DFT results

DFT-r2SCAN run on Sr₁₃Ir₂ [P-1] finished: bulk modulus = 13 GPa